reaction RuCp(CO)2* → RuCp(CO)* + CO* on Ru(10-15) by optB88-vdW//rev-vdW-DF2 (remark: this method puts whole depositions too far uphill) => reaction energy (each species adsorbed separately) -0.61 eV
amorphous Al2O3 network, reaction Al-O + H2 → Al-H + H-O of one molecule with one Al-O bond, one bond selected for low E_TS, r = 1.72 Å, CN(attacked Al) = 4 O, CN(leaving O) = 3 Al, θ(Al–O–Al) = 127° and 148° relative to the bond by PBE0-D3(BJ) on r²SCAN+rVV10 geometries (remark: the same calculation in r2SCAN+rVV10 missed its lab check on reaction energies; a learned potential made the glass; other bonds change too; the search is unsure in glasses with a metal; the attacked bond doesn't fully break; includes a lasting rearrangement of the glass) => reaction energy (from the free gas and the empty glass, negative if favourable) 0.54 eV
reaction Co(tmeda)* → Co(CH3N(CH2)CH2CH2N(CH3)CH3)* + H* on Co/Si-terminated CoSi(100), tmeda: tetramethylethylenediamine by RPBE//rev-vdW-DF2 (remark: this method puts whole depositions too far uphill) => reaction energy (each species adsorbed separately) -0.06 eV
decomposition of surface-bound BH3 to surface-bound BH2 and H on Mo(110) with 10.7 coadsorbed O atoms per nm², simulation cell of 1.12 nm² in the surface plane by optB88-vdW//rev-vdW-DF2 (remark: not checked against measurements; the layer rearranges into a higher form than its reference, and a lower one may exist; the layer rearranges into a lower form than its reference; the layer has a lower arrangement that the search missed) => reaction energy (each species adsorbed separately) -0.27 eV
hydroxylated (-111) surface of monoclinic HfO2, bearing 2.3 terminal and 2.3 bridging OH groups per square nanometre, reaction O-H* + O-HfBr3* → (O)2HfBr2* + HBr (later ligand exchange; following O-H* + HfBr4 → O-HfBr3* + HBr; the grafted Hf is bonded to two O and one OH of the surface), 1.31 nm² slab cell by HSE06-D3(BJ)//r²SCAN+rVV10 (remark: not checked against measurements) => reaction energy (to the separated products, at the best site found) 1.99 eV
CFC(O)CCO* dissociation into CFCO* and CCO* on Cu(111) by r²SCAN+rVV10//rev-vdW-DF2 (remark: not checked against measurements) => reaction energy (each species adsorbed separately) -0.03 eV
bare WC(0001), ending in W, reaction aniline → NHPh* + H* (by N-H scission), lateral cell area: 0.88 nm² by rev-vdW-DF2//r²SCAN+rVV10 (remark: not checked against measurements) => reaction energy (from the separated reactants to the adsorbed products) -3.25 eV
bare W(110), reaction [C5H7O2]* + Mo(NtBu)2(NMe2)2 → NMe2* + [C5H7O2]Mo(NtBu)2(NMe2)* (Mo(NtBu)2(NMe2)2 = bis(tert-butylimido)bis(dimethylamido)molybdenum) at a full inhibitor layer of acetylacetone (enol) (bound by Hacac → C5H7O2* + ½ H2; 2.7 per nm²), 1.48 nm² cell by optB88-vdW//r²SCAN+rVV10 (remark: not checked against measurements) => reaction energy (from the separated reactants to the adsorbed products) 1.74 eV
the reaction TaF2* → TaF* + F* on N-terminated ε-TaN(10-11) by r²SCAN+rVV10//rev-vdW-DF2 (remark: this method puts whole depositions too far uphill) => reaction energy (each species adsorbed separately) -0.09 eV
the reaction CH2C(C)O* → CHC(C)O* + H* on Rh(211) by rev-vdW-DF2 (remark: not checked against measurements) => reaction energy (each species adsorbed separately) 0.10 eV
CH3C(O)2CHC(CH3)O* dissociation into CH3C(CH)O* and CH3C(O)O* on Ir(111) by rev-vdW-DF2 (remark: not checked against measurements) => reaction energy (each species adsorbed separately) -1.23 eV
MoOBr2* → MoBr2* + O* on the Mo/N-terminated β-Mo2N(001) surface by RPBE//rev-vdW-DF2 (remark: this method puts whole depositions too far uphill) => reaction energy (each species adsorbed separately) 0.32 eV
reaction Cu(acac)2* → Cu(acac)* + acac* on Al-terminated θ-CuAl2(001), acac: acetylacetonate by r²SCAN+rVV10//rev-vdW-DF2 (remark: this method puts whole depositions too far uphill; a bond is so stretched that an adsorbate may be little more than its pieces; the surface itself rearranges) => reaction energy (each species adsorbed separately) -1.64 eV
CH3C(C)O* → CH3CC* + O* on the Al-terminated RuAl(100) surface by RPBE//rev-vdW-DF2 (remark: not checked against measurements) => reaction energy (each species adsorbed separately) 0.31 eV
H-terminated Si(100)-(2×1) (one H per dimer atom), etch step (*Si)2(*SiH)CH + F2(g) → (*Si)2CHF + *SiHF (F2 breaking the C-Si dimer bond; C in place of the reacting Si atom), periodic slab with a lateral area of 1.18 nm² by HSE06-D3(BJ)//r²SCAN+rVV10 (remark: not checked against measurements) => reaction energy (from the separated reactants to the product, at the best site found) -6.33 eV
Pt(111), with a quarter layer of O in fcc hollows (2×2), reaction Ru(dmbd)(CO)3 → C9H9O3Ru* + H* (dissociative adsorption; dmbd = 2,3-dimethylbutadiene), 1.07 nm² slab cell by rev-vdW-DF2//r²SCAN+rVV10 (remark: not checked against measurements; its electronic state is in doubt) => reaction energy (from the separated reactants to the product) -0.15 eV, reaction energy (from the separated reactants to the product, at the best site found) -1.15 eV
amorphous SiO2 film surface with an areal OH density of 4.1/nm², reaction OH* + PhPO3H2 → C6H6O3P* + H2O (PhPO3H2 = phenylphosphonic acid), lateral cell area: 1.45 nm² by r²SCAN+rVV10 (remark: not checked against measurements; one patch of a glass that a learned potential made; the slab has a lower form) => reaction energy (from the separated reactants to the adsorbed products) -1.32 eV, reaction energy (from the separated reactants to the separated products) -0.62 eV, reaction energy (from the separated reactants to the separated products, with the surface annealed) -0.92 eV, desorption energy of the gaseous product 0.70 eV
HN(CH3)2* → N(CH3)2* + H* on the Si-terminated TaSi2(10-12) surface by r²SCAN+rVV10//rev-vdW-DF2 (remark: not checked against measurements) => reaction energy (each species adsorbed separately) -0.54 eV
SiH2Cl2* → SiHCl2* + H* on Si-terminated C54-TiSi2(111) (8.8 preadsorbed Si/nm²), simulation cell of 1.36 nm² in the surface plane by rev-vdW-DF2 (remark: not checked against measurements) => reaction energy (each species adsorbed separately) -0.55 eV
clean anatase TiO2(101), etch step (*F)(*O)TiF3 → the surface without it + TiF4(g) (TiF4 leaving; once the site has reacted with 4 HF), lateral cell area of 1.16 nm² by r²SCAN+rVV10 (remark: not checked against measurements) => reaction energy (to the separated products) 1.54 eV
SiCl3F_ad → SiCl2F_ad + Cl_ad on IrSi (011) (Si-terminated, axes b < a < c) by r²SCAN+rVV10//rev-vdW-DF2 (remark: not checked against measurements) => reaction energy (each species adsorbed separately) -1.89 eV
Ni(CH3N(CH2)CH2CH2N(CH3)CH3)* → Ni* + CH3N(CH2)CH2CH2N(CH3)CH3* on Ni/Si-terminated NiSi(111) by rev-vdW-DF2 (remark: this method puts whole depositions too far uphill) => reaction energy (each species adsorbed separately) 0.40 eV
Cu2O(100) with 5.6 bridging OH per nm² (a model of copper's native oxide), reaction H2 → H* + H*, 1.43 nm² cell by r²SCAN+rVV10 (remark: not checked against measurements) => reaction energy (from the separated reactants to the adsorbed products) -0.11 eV
amorphous MoO3, OH coverage 4.1 nm⁻² (native MoOx model), reaction [C4H9O3P]H* + HfCl4 → [C4H9O3P]HfCl3* + HCl at a full inhibitor layer of butylphosphonic acid (bound by BuPO3H2 + OH* → PC4H10O3* + H2O; 3.4 per nm²), less one molecule per cell,, lateral cell area: 1.46 nm² by HSE06-D3(BJ)//r²SCAN+rVV10 (remark: not checked against measurements; one patch of a glass that a learned potential made; the reference layer relaxed to a lower form) => reaction energy (from the separated reactants to the adsorbed products) -1.39 eV